First-principles data

* InAlAsSb (space group Pm): LMBJ theoretical widest gap near the Fermi level 0.858 eV, theoretical gap between filled and empty levels 0.858 eV